Simulation summary

Q: What does DFT (r2SCAN) give for slip by [001] on (110) in Sn (I41/amd) (remark: not checked against measurements)?
A: The unstable SFE with out-of-plane relaxation only is 295 mJ/m², the u_max/u_slip on the γ-line, with relaxation only perpendicular to the slip plane is 0.5 and the peak restoring shear stress from the GSFE curve, normal-only relaxation is 2.89 GPa.

Q: What does r2SCAN+rVV10 give for tetraisopropoxohafnium adsorbed on a full inhibitor layer of acetylacetone (enol) (bound by Hacac → C5H7O2* + ½ H2; 2.7 per nm²), less one molecule per cell, on Cu(111) (clean surface) (1.48 nm² cell)?
A: The minimum O(molecule)–Cu(surface) distance is 2.09 Å, the d(Hf_mol···O_inh), shortest is 2.16 Å, the height of the precursor's Hf relative to the undisturbed layer's topmost non-H atom is 0.2 Å and the total Bader charge of the adsorbed molecule is -0.03 e.

Task: estimate the binary-encounter-Bethe (BEB) theory on Hartree-Fock orbitals with an ωB97M-V threshold result for gaseous Ru(chd) (name: (1,3-cyclohexadiene)ruthenium) (remark: not checked against measurements; Hartree-Fock's electronic state may differ from DFT's).
Answer: total electron ionization cross section at 50 eV 21.6 Å², total electron ionization cross section at 70 eV 22.4 Å², total electron ionization cross section at 100 eV 21.6 Å², total electron ionization cross section at 200 eV 17.1 Å², total electron ionization cross section at 500 eV 9.98 Å² and total electron ionization cross section at 1000 eV 6.04 Å²

Q: What does harmonic transition-state theory on RPBE//rev-vdW-DF2 give for the reaction Mo(N(CH3)2)4* → Mo(N(CH3)2)3* + N(CH3)2* on Si-terminated tetragonal MoSi2(112) precovered with 15.7 Si per nm² (1.65 nm² cell) (remark: the barrier may be too high, as the path starts above the reactants' lowest state; the search may have missed a lower arrangement of the layer; the layer is metastable)?
A: The base-10 logarithm of the reactive sticking coefficient at 300 °C is -12.2.

Task: estimate the DFT (r2SCAN) result for P substituting for Si at the Σ5 (210)[001] symmetric tilt grain boundary in fluorite NiSi2 (substituting for Si 1.0 Å from the boundary plane, one solute atom per 1.30 nm²) (remark: not checked against measurements).
Answer: segregation energy relative to a substitutional site in bulk NiSi2 (negative = favorable segregation) -0.66 eV

Q: What does harmonic transition-state theory on optB88-vdW//rev-vdW-DF2 give for the surface reaction Al(CH3CH(CH2)CH3)(CH3)(ads) → Al(CH3CH(CH2)CH3)(ads) + CH3(ads) on the Al termination of Al3Ta(110) (remark: the same calculation in rev-vdW-DF2 missed its lab check on barriers; no saddle, as the path falls straight to the products)?
A: The base-10 logarithm of the forward reaction rate constant in s⁻¹ at 200 °C is 11.2, the base-10 logarithm of the forward reaction rate constant in s⁻¹ at 300 °C is 11.5, the base-10 logarithm of the forward reaction rate constant in s⁻¹ at 400 °C is 11.7 and the log10 of the reverse rate constant in s⁻¹ at 300 °C, per site at unit coverages is 12.2.

Q: What does r2SCAN+rVV10 give for thiophene adsorbed on Ru(0001), with a full layer of H in fcc hollows (coverage 0.99 per nm², intact) (remark: not checked against measurements)?
A: The E_ads (negative for stable adsorption) is -0.54 eV.

Task: estimate the harmonic transition-state theory on optB88-vdW//rev-vdW-DF2 result for the reaction TiCl4* + Si* → TiCl3* + SiCl* on Si-terminated C54-TiSi2(111) (remark: the same calculation in rev-vdW-DF2 missed its lab check on barriers).
Answer: log10 of the reverse rate constant in s⁻¹ at 300 °C, per site at unit coverages 6.0